Calculated properties

When a Mo substitutional on Hf in m-hafnia (charge +1, spin 1/2, about C1 symmetry, nucleus: Hf with 7 O at 2.03 to 2.24 Å, 3.29 Å from the atom with the most spin) is calculated with HSE06 (remark: hardly checked against measurements for such a metal; the isotropic part lacks core polarization), the ¹⁷⁷Hf principal hyperfine coupling constant (smallest in magnitude) is 8.34 MHz, the hafnium-177 hyperfine interaction tensor eigenvalue with the middle absolute value is 8.75 MHz and the principal component of A(¹⁷⁷Hf) with the largest absolute value is 10.1 MHz.
We ran HSE06 on Al on Hf's site next to a vacancy of O in HfZrO4 in Pc (polar orthorhombic phase, Hf and Zr in alternate (001) planes, charge 0, spin 1/2, on the O site with 2 Hf and 2 Zr at a mean 2.19 Å, about C1 symmetry, nucleus: Hf with 6 O at 2.03 to 2.21 Å, with the most spin) (remark: hardly checked against measurements for such a metal; the isotropic part lacks core polarization) and found that its ¹⁷⁷Hf principal hyperfine coupling constant (smallest in magnitude) is 112 MHz, its hafnium-177 hyperfine interaction tensor eigenvalue with the middle absolute value is 119 MHz and its principal component of A(¹⁷⁷Hf) with the largest absolute value is 146 MHz.